Calculated properties

Task: estimate the LDA result for an I atom occupying a S lattice site (next to 2 Hf and 1 Ti) in Hf2TiS6 (space group C2/m, no. 12) (1 in 18).
Answer: computed largest Eg near the Fermi energy 0.503 eV and computed HOMO-LUMO gap 0.000 eV

Task: estimate the GGA-PBEsol result for the (11-20) surface of Mg2SSe (space group P3m1) (10.4 Å film) (remark: doubtful: it includes the strain energy of another functional's geometry).
Answer: surface energy σ 0.51 J/m^2

Q: What does GGA-PBEsol give for a nanosheet of BiSb3Te2Se4?
A: The nearest-neighbor distance averaged over all atoms is 2.848 Å, the out-of-plane distance between the outermost atoms is 7.348 Å, the a is 4.101 Å, the length of lattice vector b is 7.095 Å, the mean interatomic distance between tellurium and its 3 nearest neighbouring atoms is 3.031 Å and the mean interatomic distance between selenium and its 3 nearest neighbouring atoms is 2.862 Å.

Task: estimate the GFN1-xTB (tight binding) result for a neutral Ge vacancy in Si2CGe (space group P3m1, no. 156) (under +2% of biaxial strain in the (0001) plane (on the ordered crystal's own axes), 36-atom cell).
Answer: density of states within about 0.4 eV of the Fermi energy 0.244 states/eV per atom